When Sn2SeCTe5 (P3m1) (P = 2 GPa) is calculated with HSE06, the theoretical E_gap is 0.00 eV.